{"formula": "the transition state of the gas-phase ligand exchange WHF5 + BH3 → WH2F4 + BH2F", "case": "singlet path, step 2 of 2", "xc": "ωB97X-V", "imaginary frequency magnitude [cm^-1]": 150, "Hirshfeld charge of the first reactant fragment [e]": -0.03}
{"formula": "monoclinic HfO₂", "case": "Ir-for-Hf substitution, charge +2, spin 3/2, about C1 symmetry, nucleus: O with 1 Ir at 1.93 Å and 2 Hf at 2.13 Å, 1.93 Å from the atom with the most spin", "xc": "DD-PBE0 on HSE06 geometries", "remark": "the ground state is unsure", "Fermi contact hyperfine coupling a_iso of ¹⁷O [MHz]": -4.54, "¹⁷O dipolar hyperfine coupling T (A∥ = a_iso + 2T) [MHz]": -6.41, "C_Q(¹⁷O) [MHz]": -5.48, "N↑ − N↓ in the atom's Voronoi cell [electrons]": 0.133}
{"formula": "Ni(CH2CHCH2)Cp adsorbed on Ni-terminated δ-Ni2Si(100) (axes b < a < c) precovered with 7.6 H per nm²", "case": "in-plane cell area 1.05 nm²", "xc": "RPBE//rev-vdW-DF2", "remark": "the same calculation in rev-vdW-DF2 missed its lab check on clean surfaces; it binds differently on the clean surface", "coverage-induced change in adsorption energy from the clean surface (positive if weaker) [eV]": 1.57}
{"formula": "otherwise clean AlN(10-10)", "case": "reaction AlCl3(g) + NH2* → NH(AlCl2)* + HCl(g) (exchange with a surface group; the two bonds swap partners) at a surface Al atom, a neighbouring N bears H, 1.23 nm² cell", "xc": "rev-vdW-DF2//r²SCAN+rVV10", "remark": "not checked against measurements", "adsorption energy E_ads of the reactant (negative = exothermic) [eV]": -3.05, "energy of the separated products relative to the separated reactants [eV]": -1.68}
{"formula": "a 3-atom Sn cluster on β-Si3N4(10-10) with 4.5 NH2 and 4.5 NH per nm²", "case": "unreacted with the surface", "xc": "DFT (PBEsol)", "remark": "the same calculation in r2SCAN+rVV10 missed its lab check; may include a change of the surface itself", "E_upright/heaped − E_flat [eV]": -0.04}
{"formula": "Si", "case": "Cd substitutional, total spin moment of 3 μB in the +1 charge state and 2 μB in the 0 charge state", "xc": "DD-r²SCAN", "remark": "the spin is unsure", "(0/+) level relative to the valence band maximum [eV]": 0.18, "(0/+) level's depth below the conduction band minimum [eV]": 0.97}
{"formula": "beta-Ga₂O₃", "case": "Tc-for-Ga substitution, charge +2, spin 1, on the Ga site with 6 O at a mean 2.00 Å, about C1 symmetry, nucleus: Tc with 6 O at 1.84 to 2.05 Å, part of the defect and with the most spin", "xc": "DD-PBE0 on HSE06 geometries", "remark": "not checked against measurements", "C_Q(⁹⁹Tc) [MHz]": 37.7}
{"formula": "Al", "sg": "Fm-3m", "case": "adsorbed atomic H on the (111) surface, unreconstructed, with the B step (close-packed, with a triangular microfacet), on the vicinal (332) surface with terraces 13.1 Å wide, one H per 8.5 Å of step, with H at the step, in an fcc hollow, bonded to 2 Al of the terrace and 1 Al of the step's foot", "xc": "DFT (PBEsol)", "remark": "not checked against measurements; on a coarse k-mesh; may be a saddle", "energy above the most favorable binding site at the step [eV]": 0.17}
{"formula": "the aqueous cleavage of the Si-O bond of Si(OH)3-OAs(OH)2 (a cluster model of arsenic-doped oxide) by HF with HCl", "case": "3 further explicit waters, etchant at 1 mol/L, its parts already together, associative path", "xc": "r²SCAN-D4/SMD//B3LYP-D4", "remark": "this method missed its lab check", "overall free-energy barrier ΔG‡ (25 °C, largest climb from the reactants or any earlier minimum) [kJ/mol]": 41.0, "log10 k (Eyring, per bond, k in s⁻¹, 25 °C, 1 M preassociated etchant)": 5.6}
{"formula": "amorphous indium zinc oxide with an atomic In:Zn ratio of 1:3", "case": "O atom (bonded to 1 In and 2 Zn; to 1 In and 3 Zn without the defect; 3.62 Å from the defect) at an O vacancy (charge +2; the missing O was bonded to 4 Zn; nearest metals Zn at 1.5 Å, Zn at 1.9 Å, Zn at 2.8 Å, Zn at 2.9 Å and Zn at 3.0 Å)", "xc": "DFT (r2SCAN)", "remark": "not checked against measurements; a learned potential made the glass; includes a lasting rearrangement of the glass; without the cell's charged background, about 0.2 eV higher per unit of positive charge; with the core hole its sign may differ", "initial-state O 1s core-level shift (CLS) from the mean O binding energy in the defect-free film [eV]": -0.50, "change in the atom's initial-state O 1s binding energy on introducing the defect [eV]": 0.05}
{"formula": "reaction Ir(cod)(Cp)* → Ir(Cp)* + cod* on Ir(211) precovered with 1.6 (Cp) per nm²", "case": "1.82 nm² cell, cod: 1,5-cyclooctadiene", "xc": "r²SCAN+rVV10//rev-vdW-DF2", "remark": "the same calculation in rev-vdW-DF2 missed its lab check on clean surfaces' barriers; an adsorbate's ring lies on the surface, and has nearly left its metal; the barrier may be far too high, as the path may not begin at the reactant's lowest pose; the path may rise further; only an estimate, as no saddle converged", "activation energy from the adsorbed reactant [eV]": 2.90}
{"formula": "RuO₂/o-Hf₀.₅Zr₀.₅O₂/RuO₂ stack in short circuit ((001)-oriented Pca2_1 film, O-terminated (100) electrodes)", "case": "8 cation planes thick, ordered alloy, rutile RuO2 strained to fit the film, abrupt single-domain model, polarization counted from cubic fluorite, with 1/2 O added for each outermost cation at its top interface, polarized away from the top interface", "xc": "r²SCAN+rVV10", "remark": "not checked against measurements; the film became distorted at an interface", "out-of-plane polarization at the film center normalized to the bulk value [%]": 56}
{"formula": "amorphous indium zinc oxide with an atomic In:Zn ratio of 1:1", "case": "O atom (of a hydroxyl; neighbours In at 2.13 Å (which has 6 O), In at 2.24 Å (6 O); H at 0.975 Å; 0.98 Å from the defect) at interstitial H (charge +1; as a hydroxyl; nearest metals In at 2.6 Å, In at 2.6 Å, In at 2.8 Å, Zn at 2.9 Å and Zn at 3.1 Å)", "xc": "DFT (r2SCAN)", "remark": "not checked against measurements; a learned potential made the glass; without the cell's charged background, about 0.2 eV higher per unit of positive charge; with the core hole its sign may differ", "initial-state O 1s core-level shift (CLS) from the mean O binding energy in the defect-free film [eV]": 0.68, "change in the atom's initial-state O 1s binding energy on introducing the defect [eV]": 1.11}
{"formula": "reaction Ru(CH2CHCH2)2(cod)* → Ru(cyclo[CCH2CH2CHCHCH2CH2CH])(CH2CHCH2)2* + H* on Ru(0001) precovered with 10.1 H per nm²", "case": "1.59 nm² cell, cod: 1,5-cyclooctadiene", "xc": "rev-vdW-DF2", "remark": "this method missed its lab check on clean surfaces' barriers; the search may have missed a lower arrangement of the layer", "activation energy from the adsorbed reactant [eV]": 1.19, "change in apparent activation energy relative to the clean surface, both measured from the gas phase [eV]": 0.70}
{"formula": "silicon monovacancy near the interface of Si₂N₂O with the (001) face of silicon", "case": "Si side of interface 1, 5.2 Å in, site bound to 4 Si", "xc": "DFT (r2SCAN)", "remark": "one site in one model; a nearby site is lower; a lower state of another sort isn't counted; the same calculation in HSE06 missed its lab check", "U_eff = E(q+1) + E(q−1) − 2E(q) at q = +1 [eV]": 0.04, "U_eff = E(q+1) + E(q−1) − 2E(q) at q = 0 [eV]": 1.02, "U_eff = E(q+1) + E(q−1) − 2E(q) at q = -1 [eV]": 0.21}
{"formula": "surface-hydroxylated m-ZrO₂(-111) (4.5 OH_br/nm²)", "case": "surface O atom (bonded to 3 Zr, and to Si of the adsorbate; 0.9 Å below the adsorbate-free surface's top heavy atom) beside intact adsorbed Si2H6, 0.75 nm⁻² coverage", "xc": "PBEsol ΔSCF on r²SCAN+rVV10 geometries", "remark": "its lab check passed, but had no case like this; a bond of the surface opens", "BE(O 1s) relative to E_vac of the surface prior to adsorption (single-line experimental calibration) [eV]": 534.96, "O 1s core-level shift with respect to the substrate line [eV]": 0.13}